Computed values

compound, symmetry, case, method, remark, result
WGaP, C2, +4.5% biaxial strain in the (001) plane, MS2, -, density of states N(E) averaged over approximately EF ± 0.2 eV 0.319 states/eV per atom
Y4Ti3O12, R-3, -, TM, -, hole eff. mass (directional harmonic avg.) 1.017 m₀
ordered LaTa0.5Nb0.5O4, P2, applied [100]–[010] shear of +2.25%, evGW0@PBEsol, -, computed bandgap energy 5.8 eV
Zr8Ru3Pd, P4/mmm, in the unit cell of Ti8Ru3Pd, HSE03, -, density of states N(E) averaged over approximately EF ± 0.4 eV 0.544 states/eV per atom
SrCo2SiGe, I4mm, -, r²SCAN, -, average volume per atom 17 Å^3/atom
ordered PbSnS0.5Se1.5, P4mm, -, LDA, -, average volume per atom 26 Å^3/atom
Cs2U2O7, C2/m, -, PBEsol, -, lowest optical phonon frequency at Γ (imaginary shown as negative) 39.50 cm⁻¹; average high-frequency dielectric constant 4.071; n∞ (orientational average) 2.018
Pb2CPNIBr, Pm, -, r²SCAN, -, mean radius of the first coordination shell around the lead site 3.230 angstrom
Bi2SbTe3, P-3m1, -, HSE06+D3(BJ), -, computed bandgap energy 0.0 eV
C3H5N9, P-1, under an applied pressure of 1.5 GPa, rVV10, -, conduction-band effective mass 2.00 m₀
Pd6HfGe4, P-6m2, -, PBEsol, -, density of states N(E) averaged over approximately EF ± 0.4 eV 0.364 states/eV per atom; Hill shear modulus 40.45 GPa; Hill-averaged Young's modulus 112.5 GPa; elastic stiffness coefficient c11 222.6 GPa; elastic stiffness coefficient c12 129.0 GPa; elastic stiffness coefficient c13 164.3 GPa
Mg5Zr4, I4/mmm, +2% biaxial strain in the (110) plane, HSE06, -, average volume per atom 23 Å^3/atom
Rh4AuMg3, I41/amd, under an applied pressure of 2.5 GPa, PBEsol, -, average volume per atom 15 Å^3/atom
Pt9LiAg2, P-3m1, "(0001) biaxial strain, ε = +1.6%", r²SCAN, -, unit-cell parameter a 5.650 angstrom; unit-cell edge length c 6.727 angstrom; mass per unit volume 17.66 g/cm^3; avg. NN distance rNN 2.741 angstrom; d_min(Pt–first shell) 2.723 angstrom; maximum distance from Pt to its first-shell neighbors 2.872 angstrom
Au2MgGeS4, Pmn21, -, r²SCAN, doubtful, hole eff. mass (directional harmonic avg.) 0.763 m₀
AgNaIn2S4, I-42m, -, HSE06, -, computed bandgap energy 2.1 eV